Computed values

Compound & System & Method & Remark & Result \\
\hline
a-InGaZnO$_4$ (low density, 4.75 g/cc) & In atom (bonded to 5 O; 3.28 Å from the defect) at an O vacancy holding two H (charge +2; as one H on metal and a hydroxyl; the missing O was bonded to 2 In and 1 Ga; nearest metals Ga at 1.7 Å, In at 2.0 Å, In at 2.3 Å, In at 3.6 Å and Zn at 4.6 Å) & HSE06 on r²SCAN geometries & such values missed their lab check, which had only other elements; a learned potential made the glass & quadrupole coupling C_Q of ¹¹⁵In -335 MHz \\
clean GaSb (110) & reaction Be (adatom) + Ga (top layer) → Be (top layer) + Ga (adatom) (an adatom's exchange into the top layer), surface supercell of 1.58 nm² & RPBE//r²SCAN+rVV10 & not checked against measurements & activation barrier 0.08 eV; reverse barrier 0.82 eV \\
gas-phase dissociation CH2C≡CH → CHCCH + H & parent molecule: propargyl radical & B2GP-PLYP-D3(BJ)//ωB97X-D3(BJ) & not checked against measurements; spin-contaminated & bond dissociation energy at 0 K 4.11 eV \\
adsorbed SiH$_2$N(C(CH$_3$)(NCH$_3$))(CH$_3$) on the (111) surface of iridium & - & r²SCAN+rVV10//rev-vdW-DF2 & the same calculation in rev-vdW-DF2 missed its lab check & formation energy (against CH4(g), NH3(g), SiH4(g) and H2(g)) 1.27 eV \\